monoclinic zirconium palladium platinum silicide (Zr2PdPtSi4) [Pm] (2:2 superlattice) was studied in PBEsol, where its density ρ equals 8.016 g/cm³, its mean distance to the closest neighbouring atom equals 2.566 Å, its a-axis length equals 5.801 Å, its unit cell dimension b equals 4.030 Å, its lattice parameter c equals 10.57 Å and its cell angle beta (conventional cell) equals 90.01 °.